Computed values

1. MnAgAl2 in P4/mmm, (110) surface, 5.9 Å film: r2SCAN surface energy per unit area 1.39 J/m²
2. BaSrCuGe in R3m, (11-20) surface, 6.5 Å film: PET-OMAD-S (machine-learned potential) surface energy per unit area 0.56 J/m²
3. TiSi2-type titanium digermanide, (001) slab, t_film = 6.5 Å: r²SCAN+rVV10 (remark: doubtful: it includes the strain energy of another functional's geometry) surface energy per unit area 1.86 J/m²
4. AlSnO3 in P-31m, (11-20) slab, t_film = 7.5 Å: r2SCAN (remark: doubtful: a missing or small moment may come from starting with too little spin, or none) surface energy per unit area 0.91 J/m²
5. ordered InP0.6As0.4 in R-3m, (11-20) slab, t_film = 3.9 Å: BEEF-vdW (remark: doubtful: it includes the strain energy of another functional's geometry) surface energy per unit area 0.46 J/m²
6. CoCuSn2 in P-3m1, (10-10) slab, t_film = 10.3 Å: LDA (remark: doubtful: it includes the strain energy of another functional's geometry) surface energy per unit area 1.48 J/m²
7. CaYPt4In2 in P-6m2, (11-20) slab, t_film = 9.1 Å: r2SCAN surface energy per unit area 1.20 J/m²
8. FrRbCu2Te2 in Cm, (010) surface, 6.5 Å film: r2SCAN surface energy per unit area 0.31 J/m²
9. NbRu4CuAl4 in Amm2, (010) slab, t_film = 8.4 Å: r²SCAN+SOC (remark: doubtful: it includes the strain energy of another functional's geometry) surface energy per unit area 2.24 J/m²
10. BaIn2Te4 in P4/nbm, (101) surface, 5.4 Å film: vdW-DF3-opt2 (remark: doubtful: it includes the strain energy of another functional's geometry) surface energy per unit area 0.33 J/m²
11. CaNi4Si2 in P42/mnm, (001) slab, t_film = 7.2 Å: r2SCAN surface energy per unit area 1.96 J/m²
12. Ca3ZrPd4 in P4/mmm, (110) surface, 9.6 Å film: MACE-MPA-0 (machine-learned potential) surface energy per unit area 0.75 J/m²
13. ordered CoGe0.2Si0.8 in P4/m, (101) slab, t_film = 9.7 Å: r²SCAN+rVV10 surface energy per unit area 1.72 J/m²
14. ordered Hf0.5Ti0.5Ni in P21/m, (010) slab, t_film = 9.9 Å: PBEsol surface energy per unit area 2.29 J/m²
15. Ag3Sn in I4/mmm, (100) surface, 4.2 Å film: PET-MAD-S 1.6 (machine-learned potential) surface energy per unit area 0.79 J/m²
16. In2AlAs3 in Cmc21, (110) slab, t_film = 8.2 Å: HSE06 surface energy per unit area 0.53 J/m²